Simulation summary

1. NaBiCl6 in R-3: vdW-DF3-opt2 magnetization M 0.00 μB/atom
2. Ir₅Ga₄Sn₂ intermetallic in P4/mmm, #123: r2SCAN ρ_calc 13.24 g cm⁻³, ΔE vs. competing phases 96 meV atom⁻¹, cohesive energy (E_coh) 5.16 eV/atom, DOS at EF 0.20 per eV per atom